DFT results

The DFT code (rVV10) gives Cu at the Ga site of OFF-type silica containing 3 Ge a BE of N$_{2}$ of 67.5 kJ/mol, a BE of CO$_{2}$ of 41.2 kJ/mol, a calculated density of 1.88 g/cm³ and a diameter of the largest free sphere (D$_{f}$) of 5.5 angstrom.